{"compound": "monoclinic Rb₂Se₅", "space_group": "C2/m, monoclinic", "system": "(010) surface plane, 21.2 Å film", "method": "LDA", "CBM depth below vacuum [eV]": 3.74}
{"compound": "monoclinic Pt₁₁PdTe₆", "space_group": "Cm, monoclinic", "system": "middle pair", "method": "HSE", "density of electronic states g(E) within roughly 0.4 eV on either side of the Fermi level [states/eV per atom]": 0.374}
{"compound": "monoclinic Hf₃Fe₂Si₄", "space_group": "C2/m, monoclinic", "system": "(010) surface plane, 3.9 Å film", "method": "GGA-PBEsol", "net magnetic moment μ [Bohr magnetons per atom]": 0.34}
{"compound": "tetragonal Ga₂MgCa", "space_group": "P4/mmm, tetragonal", "system": "Ag_Mg defect, 1 in 8", "method": "PBEsol+SOC", "substitution energy [eV]": 0.40}
{"compound": "rhombohedral Zn₅MgS₅Se", "space_group": "R3m, rhombohedral", "system": "V_S⁰ defect (site 4 of 5), 36-atom cell, from the pure elements", "method": "HSE", "defect formation enthalpy ΔHf [eV]": 4.12}
{"compound": "monoclinic CuBaSi₂P₃", "space_group": "P2₁/m, monoclinic", "system": "Ag_Cu defect, 1 in 6", "method": "r²SCAN", "theoretical largest spacing between adjacent energy levels near the Fermi level [eV]": 0.874, "theoretical ε(lowest unoccupied) − ε(highest occupied) [eV]": 0.874}
{"compound": "orthorhombic ordered Ba₀.₅Ca₀.₅O", "space_group": "Pnma, orthorhombic", "method": "HSEsol", "theoretical Eg^dir [eV]": 4.185}
{"compound": "rhombohedral Sn₃Ni₂", "space_group": "R3̄c, rhombohedral", "system": "(101̄1) surface plane, 10.5 Å film", "method": "BLYP", "density of electronic states g(E) within roughly 0.2 eV on either side of the Fermi level [states/eV per atom]": 0.529}
{"compound": "ThSi2-type yttrium disilicide", "system": "Gd_Y defect, 1 in 10", "method": "HSE", "remark": "doubtful: it includes the strain energy of another functional's geometry", "substitution energy [eV]": 0.06}
{"compound": "hexagonal GaCu₂Zr", "space_group": "P6₃/mmc, hexagonal", "system": "Nb_Zr defect, 1 in 8", "method": "r2SCAN+SOC", "substitution energy [eV]": 1.14}
{"compound": "tetragonal BeSiSb₂", "space_group": "I4̄2d, tetragonal", "method": "GGA-PBEsol", "B0 [GPa]": 62}
{"compound": "rhombohedral SnPb₄SeTe₄", "space_group": "R3̄m, rhombohedral", "system": "(112̄0) surface plane, 9.0 Å film", "method": "r²SCAN", "ionization potential (IP) [eV]": 4.76}
{"compound": "trigonal MoTaSSe₃", "space_group": "P3m1, trigonal", "system": "P_S defect (next to 3 Mo), 1 in 6", "method": "r2SCAN+D3(BJ)", "density of electronic states g(E) within roughly 0.4 eV on either side of the Fermi level [states/eV per atom]": 0.422}
{"compound": "chalcopyrite silver aluminum selenide", "system": "C_Se defect, 1 in 16", "method": "optB86b-vdW", "theoretical largest spacing between adjacent energy levels near the Fermi level [eV]": 0.993, "theoretical ε(lowest unoccupied) − ε(highest occupied) [eV]": 0.160, "measured": "undoped AgAlSe2 (chalcopyrite, I-42d): band gap = 2.55 eV"}
{"compound": "SrSiO3", "space_group": "Pm-3m", "system": "Ir substituting for Si, 25% Ir", "method": "r²SCAN", "cell parameter a [Å]": 3.737, "avg. dopant–NN distance (6 neighbors) [Å]": 1.994, "per-atom volume change ΔV/V0 [%]": 6.617}
{"compound": "monoclinic CoMo₂W₂", "space_group": "Cm, monoclinic", "method": "HSE", "remark": "doubtful: it includes the strain energy of another functional's geometry", "heat of formation [eV atom⁻¹]": 0.14}